First-principles data

| Crystal | Space group | Method | Result | measured |
|---|---|---|---|---|
| Mg$_2$ZnP$_2$ | P2/m | LAK | mass density 3.16 g cm⁻³ | - |
| Lu2GeO | P4/nmm | HSE | mass density 9.58 g cm⁻³ | - |
| MgMn$_2$ | P6$_3$/mmc | r²SCAN | mass density 4.40 g cm⁻³; atomization energy per atom 2.69 eV/atom; electronic density of states at the Fermi level N(E$_F$) 0.553 per eV per atom | - |
| LiN$_2$ | P6$_3$/mmc | r²SCAN | mass density 2.06 g cm⁻³; energy relative to competing phases -21 meV/atom; atomization energy per atom 4.00 eV/atom; electronic density of states at the Fermi level N(E$_F$) 0.35 per eV per atom | - |
| NbVBr2Cl4 | C2 | r2SCAN+U+rVV10 | mass density 3.65 g cm⁻³ | - |
| MgPd$_4$P$_2$ | Cmmm | r2SCAN+rVV10 | mass density 7.94 g cm⁻³; energy relative to competing phases 37 meV/atom; atomization energy per atom 4.39 eV/atom; electronic density of states at the Fermi level N(E$_F$) 0.32 per eV per atom | - |
| LiMnGeF$_7$ | P3 | r2SCAN+rVV10 | mass density 3.98 g cm⁻³; energy relative to competing phases 33 meV/atom; atomization energy per atom 4.42 eV/atom | - |
| Re3S2Br5 | R3 | GGA-PBE | mass density 4.92 g cm⁻³; energy relative to competing phases -5 meV/atom; atomization energy per atom 4.13 eV/atom | - |
| TbPtGe | Imm2 | GGA-PBE | mass density 11.87 g cm⁻³; electronic density of states at the Fermi level N(E$_F$) 0.59 per eV per atom | - |
| Ba2MnSiO6 | P21 | r2SCAN+U | mass density 5.13 g cm⁻³; energy relative to competing phases 41 meV/atom | - |
| Co3BeAl2 | P-3m1 | r²SCAN | mass density 6.36 g cm⁻³; energy relative to competing phases 31 meV/atom; atomization energy per atom 4.58 eV/atom; electronic density of states at the Fermi level N(E$_F$) 0.26 per eV per atom | - |
| Na$_2$Co$_3$O$_6$ | C2/m | r²SCAN | mass density 4.82 g cm⁻³; energy relative to competing phases -1 meV/atom; atomization energy per atom 4.55 eV/atom; electronic density of states at the Fermi level N(E$_F$) 0.20 per eV per atom | - |
| selenium dioxide | P4$_2$/mbc | r2SCAN+rVV10 | mass density 4.24 g cm⁻³; energy relative to competing phases -197 meV/atom; atomization energy per atom 3.55 eV/atom | density 4.161 g/cm³ (selenolite, tetragonal, 299 K, X-ray diffraction) |
| SrTiWO$_6$ | F-43m | r²SCAN | mass density 5.99 g cm⁻³; energy relative to competing phases 109 meV/atom; atomization energy per atom 6.43 eV/atom | - |
| hexagonal potassium hexafluorosilicate | P6$_3$mc | GGA-PBE | mass density 2.70 g cm⁻³; energy relative to competing phases 6 meV/atom; atomization energy per atom 4.61 eV/atom | K2SiF6 (hieratite, Fm-3m): density 2.665 g/cm³ |
| CsBaAs2P5 | P21 | GGA-PBEsol | mass density 3.44 g cm⁻³ | - |